First-principles data

formula	space group	system	method	remark	E_surf [J/m²]
TiTaB2	I41md	(001) surface	r²SCAN	-	3.16
(100) Be₄SiAs surface	Cmmm, orthorhombic	-	r²SCAN	perhaps lowered by a distortion	0.15
(101̄1) Zn₁₇Y₂ surface	R3̄m, rhombohedral	-	r²SCAN	-	1.27
(100) UPbRb₂O₆ surface	Fm3̄m, cubic	-	r²SCAN	may be polar	0.93
(100) V₄CaO₁₁ surface	C2/m, monoclinic	-	r²SCAN	-	0.28
(112̄0) SbAsSe₃ surface	P3m1, trigonal	-	r2SCAN+rVV10	-	0.39
(010) Ga₂₄Zn₇O₄N₂₆ surface	Imm2, orthorhombic	-	r²SCAN	-	0.68
ErPt2	Fd-3m	(211) surface	r²SCAN	-	1.70
(112̄3) ZnCuK₂Sb₂ surface	P6̄m2, hexagonal	-	r2SCAN+rVV10	-	0.51
(21̄1̄1) TaSnInO₆ surface	P312, trigonal	-	r²SCAN	-	1.38
Cs2OTe2	Cc	(110) surface	r2SCAN+rVV10	perhaps lowered by a distortion	0.25
As2S3	C2	(510) surface	r2SCAN+rVV10	-	0.29
(310) T1-Mo₅Si₃ surface	-	-	r²SCAN	-	2.68
(0001) Sn₂PSe surface	R3̄m, rhombohedral	-	r²SCAN	-	0.22
(101̄3) ZrBaS₃ surface	P6₃/mmc, hexagonal	-	r2SCAN+U	perhaps lowered by a distortion	0.63
(011̄5) SnTiAlLaO₆ surface	R3, rhombohedral	-	r²SCAN	-	0.90
(11̄0) Re₂TlKO₈ surface	P1̄, triclinic	-	r²SCAN	-	0.18
(101) Al₂GaZn₄Au₃Li₁₀As₁₀ surface	C2, monoclinic	-	r²SCAN	-	0.53
CaMg3(CO3)4	R32	(31-42) surface	r²SCAN	-	0.86
CdIn2SnAs4	I-4	(110) surface	r2SCAN+rVV10	-	0.72
(310) GaNi₂O₄ surface	Fd3̄m, cubic	-	r²SCAN	-	1.48
CuAl2-type Ta2Ni	I4/mcm	(332) surface, no spin	r²SCAN	-	2.86
(112̄1) Be₂ZnTe₃ surface	P6₃mc, hexagonal	-	r²SCAN	-	0.44
(11̄0) GaCuGeSiAsP₃ surface	P1, triclinic	-	r²SCAN	may be polar	0.95